Calculated properties

orthorhombic K2PdO2 (No. 71) was studied in r2SCAN, where its elastic stiffness C11 equals 201 GPa, its elastic stiffness C12 equals 38.7 GPa, its elastic stiffness C13 equals 33.0 GPa, its elastic stiffness C22 equals 124 GPa, its elastic stiffness C23 equals 26.1 GPa and its elastic stiffness C33 equals 88.2 GPa.

triclinic Gd4Al4O11 (No. 1) was studied in r2SCAN, where its elastic stiffness C11 equals 355 GPa, its elastic stiffness C12 equals 104 GPa, its elastic stiffness C13 equals 141 GPa, its elastic stiffness C22 equals 260 GPa, its elastic stiffness C23 equals 106 GPa and its elastic stiffness C33 equals 328 GPa.

Within r2SCAN, monoclinic V2W2Cr (No. 12) is found to have an elastic stiffness C44 of 85.8 GPa, an elastic stiffness C55 of 80.3 GPa, an elastic stiffness C66 of 126 GPa, an elastic stiffness C15 of -16.0 GPa, an elastic stiffness C25 of -22.3 GPa and an elastic stiffness C35 of 36.1 GPa.

Within r2SCAN, hexagonal DyCuIn (No. 189) is found to have an elastic stiffness C11 of 144 GPa, an elastic stiffness C12 of 40.8 GPa, an elastic stiffness C13 of 73.7 GPa, an elastic stiffness C33 of 102 GPa and an elastic stiffness C44 of 68.0 GPa.

Within r2SCAN, monoclinic CsYbP2O7 (No. 14) is found to have an elastic stiffness C46 of -1.3 GPa.

hexagonal Zr6Sn2Si (No. 189) was studied in r2SCAN, where its elastic stiffness C11 equals 213 GPa, its elastic stiffness C12 equals 75.0 GPa, its elastic stiffness C13 equals 82.1 GPa, its elastic stiffness C33 equals 165 GPa and its elastic stiffness C44 equals 76.3 GPa.

Within r2SCAN, monoclinic Ca8Au2N3 (No. 12) is found to have an elastic stiffness C46 of -2.6 GPa.

tetragonal YRu4B4 (No. 142) was studied in r2SCAN, where its elastic stiffness C11 equals 431 GPa, its elastic stiffness C12 equals 158 GPa, its elastic stiffness C13 equals 179 GPa, its elastic stiffness C33 equals 420 GPa, its elastic stiffness C44 equals 116 GPa and its elastic stiffness C66 equals 94.5 GPa.